Calculated properties

We ran WC on the ordered InP$_{0.6}$As$_{0.4}$ (100) surface (space group I$\bar{4}$m2) (8.6 Å thick film) (remark: doubtful: it includes the strain energy of another functional's geometry) and found that its surface energy σ is 0.63 J/m^2.
We ran PET-MAD-S 1.6 (machine-learned potential) on a neutral C interstitial defect (C$_{\mathrm{i}}$) in bct Sn (space group I4/mmm) (32-atom cell, μ$_{i}$ = μ$_{i}$(pure element)) and found that its formation enthalpy is 2.37 eV.
When Sb at the Se position (Sb$_{\mathrm{Se}}$) in 2H beta-GaSe (1 out of 16) is calculated with PBE+D3(BJ) (remark: doubtful), the cell spin magnetic moment is 0.130 μ_B and the maximum local spin moment is 0.020 μ_B.
We ran GGA-PBEsol on a slab cut parallel to the (110) plane of AlSb (thickness: approx. 13 Å) and found that its cell parameter a is 4.361 angstrom, its unit cell dimension b is 6.168 angstrom, its average nearest-neighbor distance ⟨d$_{NN}$⟩ is 2.661 angstrom and its separation of the outermost nuclei along the surface normal is 11.46 angstrom.
We ran GGA-PBEsol on a (100) film of ScAg2 (about 7 Å thick, with Hg for the outermost Ag) and found that its D(E) averaged from about 0.2 eV below to about 0.2 eV above E$_{F}$ is 0.769 states/eV per atom.
We ran PET-OMat-S (machine-learned potential) on Mo$_{2}$Pt$_{3}$Pd (space group Pmm2) and found that its V/N is 15.3 Å^3/atom.
When the (11-20) surface of CdZn2Te3 (space group P3m1) (8.9 Å film) is calculated with HSE06@PBE, the theoretical bandgap energy is 2.29 eV.
When a neutral missing Bi atom (V$_{\mathrm{Bi}}$) (site 2 of 3) in Bi$_{3}$SbSeTe$_{5}$ (space group P1) (30-atom cell, μ$_{i}$ = μ$_{i}$(pure element)) is calculated with PET-MAD-S 1.6+D3(BJ) (machine-learned potential), the formation enthalpy is 2.02 eV.
We ran GGA-PBE on a neutral missing Zn atom (V$_{\mathrm{Zn}}$) in hexagonal ZnTe (space group P6$_{3}$mc) (36-atom host supercell) and found that its average outward displacement of the defect's nearest neighbors is -0.150 angstrom and its greatest distance moved by any host atom is 0.209 angstrom.
When Ni at the Al position (Ni$_{\mathrm{Al}}$) in RhAl$_{2}$ (space group Fm$\bar{3}$m) (1 out of 16) is calculated with r2SCAN meta-GGA (remark: doubtful), the D(E) averaged from about 0.4 eV below to about 0.4 eV above E$_{F}$ is 0.466 states/eV per atom.
We ran GGA-PBEsol on CdHgZnTe3 (space group P1) and found that its V/N is 32.0 Å^3/atom.
When the ordered Si$_{0.5}$Ge$_{0.5}$ (100) surface (space group Imm2) (7.9 Å layer with hydrogen surface passivation) is calculated with HSE06@PBE, the theoretical E$_{g}$^dir is 1.884 eV.